orthorhombic InGe₂Te₃ [Immm], biaxially strained by -1.5% in the (001) plane | r2SCAN | V/N 27 A^3/atom
tetragonal LaNiRhSn₂ [P4/nmm], biaxially strained by -3% in the (001) plane | PET-OMat-S (machine-learned potential) | V/N 21 A^3/atom